Relaxed structures from a DFT study of the gas-phase protolysis Sn(CH3)4 + CH3CH2OH → Sn(CH3CH2O)(CH3)3 + CH4

They can include metastable forms and fragments. Learned potentials proposed many of the starting structures.

A free molecule (5 C, 14 H, 1 O and 1 Sn atoms, singlet), relaxed in ωB97X-D3(BJ):
21
pbc="F F F"
Sn -0.456 -0.619 0.429
C 1.074 -0.15 1.835
H 1.338 -1.042 2.423
H 0.73 0.633 2.527
H 1.98 0.207 1.323
C 0.2 -1.978 -1.071
H -0.505 -1.961 -1.916
H 0.247 -3.003 -0.675
H 1.197 -1.699 -1.443
C -2.276 -1.231 1.328
H -3.068 -1.277 0.566
H -2.578 -0.51 2.101
H -2.175 -2.225 1.79
C 1.109 1.664 -1.639
H 0.673 1.338 -2.596
H 1.802 2.499 -1.836
H 1.704 0.828 -1.234
C 0.009 2.082 -0.669
H -0.516 2.968 -1.071
H 0.468 2.399 0.29
O -0.957 1.076 -0.463
